{"compound": "monoclinic Sr3Al2Si2", "space_group": "#12", "method": "MS0", "DOS near E_F (about ±0.4 eV) [states/eV per atom]": 0.270}
{"compound": "tetragonal CaZn2AlSi", "space_group": "#119", "method": "PET-OMAD-S (machine-learned potential)", "second-order elastic constant C44 [GPa]": 41.30, "Hill-averaged Poisson ratio": 0.268, "longitudinal acoustic velocity (polycrystalline average) [km s⁻¹]": 5.302, "v_t (polycrystal) [km s⁻¹]": 2.987, "elastic-constant Debye temperature T_D [K]": 378.4}
{"compound": "monoclinic Sn2HfF8", "space_group": "#12", "method": "rVV10", "remark": "without LO-TO splitting", "highest-frequency Γ mode without LO–TO splitting [cm^-1]": 576}
{"compound": "trigonal In4N3As", "space_group": "#156", "system": "neutral point defect V_{In} (site 3 of 4), 32-atom host supercell, chemical potentials taken from the elemental phases", "method": "r2SCAN", "remark": "doubtful", "formation energy [eV]": 0.29}
{"compound": "2H-NbSe2", "space_group": "P63/mmc", "system": "Ru substituting for Nb, 1 in 8", "method": "r2SCAN-L", "remark": "doubtful: a missing or small moment may come from starting with too little spin, or none", "total spin moment m_s of the cell [Bohr magnetons]": 0.036, "largest local spin magnetic moment μ_spin [Bohr magnetons]": 0.016}
{"compound": "monoclinic Ni2Ge3O8 (100) surface", "space_group": "#12", "system": "film 14.1 angstroms in thickness", "method": "HSE06", "ionization potential (IP) [eV]": 6.48}
{"compound": "orthorhombic Zn3S2Se (110) surface", "space_group": "#36", "system": "film 3.8 angstroms in thickness", "method": "r2SCAN+SOC", "electron affinity (EA) [eV]": 2.89}
{"compound": "cubic ZnHg3Te4", "space_group": "#215", "method": "MACE-MPA-0 (machine-learned potential)", "formation energy [eV atom⁻¹]": -0.26}
{"compound": "orthorhombic Ti2TaNbC4", "space_group": "#47", "system": "neutral point defect Ta_{Ti}, 32-atom supercell", "method": "PBEsol", "DOS near E_F (about ±0.4 eV) [states/eV per atom]": 0.281}
{"compound": "B-vanadia", "space_group": "#15", "system": "point defect Re_{V}, sublattice concentration 1/8", "method": "r2SCAN", "remark": "doubtful", "lattice constant b [Å]": 4.699, "avg. dopant–NN distance (3 neighbors) [Å]": 1.776}
{"compound": "trigonal Pt7Cu2", "space_group": "#162", "system": "point defect Ni_{Cu}, sublattice concentration 1/6", "method": "PBEsol+DMFT", "max. long-lived d moment (PM state) [Bohr magnetons]": 0.692, "maximum instantaneous local moment of a d shell [Bohr magnetons]": 1.079}
{"compound": "rhombohedral Ba3Cr2S6", "space_group": "#167", "system": "point defect As_{S}, sublattice concentration 1/24", "method": "r2SCAN", "remark": "not the ground state", "total spin moment m_s of the cell [Bohr magnetons]": 23, "largest local spin magnetic moment μ_spin [Bohr magnetons]": 2.998}